NiAs-type PtSb, under biaxial strain of +1% in the (11-20) plane by PBE → perpendicular strain ε⊥ along the (11-20) normal -1.229 %
Ce3InO (Pm-3m) by PBEsol → formation energy -1.3 eV/atom
RuCo2Si6 (P-3m1) by LDA (remark: doubtful: it includes the strain energy of another functional's geometry) → formation energy -0.5 eV/atom
FeYSi2O7 (#5) by PBE+U → net magnetization 0.0 Bohr magnetons per atom
Pd4SrBaSb4 (#12), using the BaSrPd4As4 cell parameters by PBEsol → DOS within ~0.2 eV of EF 0.375 states/eV per atom
Mg2TiGeO6 (R3), -1.6% biaxial strain in the (10-10) plane by PBE (remark: doubtful) → hole effective mass (harmonic mean over directions) 1.701 m_e
Sn8CoLu4 (#25) by PBE → net magnetization 0.0 Bohr magnetons per atom
WHfN2 (#187) by PBEsol → formation energy -1.1 eV/atom
Sc2Ta2GaAs (F222), +1.6% biaxial strain in the (010) plane by PBE → energy relative to the unstrained structure 6.134 meV atom⁻¹, avg. in-plane stress (+ = tension) 3.292 GPa
rhombohedral LaGaO3, ε_biax = +2.4% in the (0001) plane, all other strains zero by PBE (remark: without LO-TO splitting) → highest optical phonon frequency at Γ 601 cm⁻¹
Ga4NPAs2 (#40) by PBE+D3(BJ) (remark: doubtful: it includes the strain energy of another functional's geometry) → relative energy E_rel (reference: I-4 ordering) 2.802 meV atom⁻¹
epsilon-ditungsten carbide, under biaxial strain of -2.25% in the (0001) plane by r2SCAN → perpendicular strain ε⊥ along the (0001) normal 2.604 %
Si2CGe (#115), -1% axial strain in the [110] direction by GFN1-xTB (tight binding) → average volume per atom 16 Å3/atom
CdI2-type hafnium diselenide, at 1 gigapascals by r2SCAN+SOC → computed electronic band gap 0.3 eV; vs experimental value: HfSe2 (CdI2 type, P-3m1) at ambient pressure: band gap 1.13 eV (indirect, optical absorption)
ThCr2Si2-type Pd2BaAs2 by rSCAN → DOS within ~0.2 eV of EF 0.437 states/eV per atom
In2GaAlO6 (Cm) by LDA → lowest optical-branch frequency at the BZ center (negative for an imaginary mode) 84.71 cm⁻¹
AlGaCu2O4 (#58), under biaxial strain of -3% in the (001) plane by PBEsol → unit cell dimension a 4.903 Å, unit-cell edge length b 11.01 Å, unit cell dimension c 2.979 Å, ρ 5.941 g cm⁻³, mean distance to the closest neighbouring atom 1.825 Å, minimum first-shell distance around Ga 1.939 Å
ZnCdTe2 (#160) by PBE0@PBE → computed electronic band gap 2.3 eV
TiSe2, sheet by HSE06 (remark: doubtful: this k-mesh is coarse for a metal) → WF 5.1 eV
Al2InScO6 (#164) by LDA → electron effective mass m* 0.44 m_e
CoV2RuO6 (R3), +2% biaxial strain in the (0001) plane, other dimensions held by LDA → DOS within ~0.2 eV of EF 0.802 states/eV per atom, spin polarization near the Fermi level 46.40 %, largest atomic spin magnetic moment 1.417 Bohr magnetons
VNb3Se6 (#182), uniaxially strained by +2.25% along [1-100], zero transverse strain by PBEsol → net magnetization 0.2 Bohr magnetons per atom
D019 trinickel aluminide by revPBE (remark: doubtful: it includes the strain energy of another functional's geometry) → formation energy -0.4 eV/atom; vs experimental value: Ni3Al (Pm-3m): formation enthalpy -153 kJ/mol, or -0.397 eV/atom (298 K, Knudsen effusion mass spectrometry)
BiZn2Br (#166), at 2 gigapascals by PBE → DOS within ~0.2 eV of EF 0.335 states/eV per atom, Fermi-surface average of vF 7.831 10⁵ m/s
NbMoRu2 (P4/mmm), -0.75% biaxial strain in the (100) plane by MS2 → computed electronic band gap 0.0 eV
SnSiO4 (#47), at 20 gigapascals by rigid-ion Morse (force field) → average volume per atom 10 Å3/atom
CuNiIrRu (#25) by PBE → average volume per atom 13 Å3/atom
Pt3Co4Fe7 (#123) by PET-OMat-S (machine-learned potential) → average volume per atom 13 Å3/atom
GaAl2As2Sb (P3m1) by r2SCAN+D4 → formation energy -0.4 eV/atom
CdMn4O8 (#12) by MACE-MPA-0 (machine-learned potential) → average volume per atom 13 Å3/atom
Ag2IBr (Imm2) by GFN1-xTB (tight binding) → average volume per atom 27 Å3/atom
WV2TaSi4 (#47), at 4 gigapascals by rSCAN → DOS within ~0.2 eV of EF 0.578 states/eV per atom